Calculations on a self-supporting (100)-cut sheet of tetragonal anatase (I41/amd) TiO2 made up of 8 layers of cations (2×1 cell, with 4 × (O replaced by 2 F) on each face per 72 Å² cell) with LDA on r²SCAN+rVV10 geometries (remark: not checked against measurements; these methods wrongly put other TiO2 phases below rutile) yield an energy relative to the bulk rutile (P42/mnm) phase and free HF and H2O at 0 K of -188.4 meV per cation and a relative energy of the corresponding bulk phase (bulk rutile, P42/mnm, taken as zero) of -35.8 meV per cation.